r2SCAN and r2SCAN+rVV10 run on NSe2 (P1, No. 1) finished: ω_LO,max = 2392 cm-1
r2SCAN meta-GGA run on Ba3B6O11F2 (P2_1, No. 4) finished: ω_LO,max = 1411 cm-1
r2SCAN meta-GGA run on Li4Zn(NH2)6 (C222_1, No. 20) finished: ω_LO,max = 3508 cm-1
r2SCAN+U and HSE06 run on FeTiSbO6 (P4_2nm, No. 102) finished: ω_LO,max = 795 cm-1